Computed values

compound	space group	method	result
FeMgO6Sr2	Fm-3m	r2SCAN+U	site moments (Fe) 2.51 μB; site moments (O) 0.18 μB
TaNi14Cu	P4/mmm	r2SCAN	field gradient Vzz (Ta) -6.00 ×10²¹ V/m²; field gradient's asymmetry (Ta) 0.00; quadrupole coupling size (Ta) 460 MHz; highest NQR line (Ta) 98.5 MHz; field gradient Vzz (Cu) 0.12 ×10²¹ V/m²; field gradient's asymmetry (Cu) 0.00